DFT results

NaZr2BiTe2 (R-3m, No. 166) by DFT (r2SCAN) => formation energy -0.85 eV atom⁻¹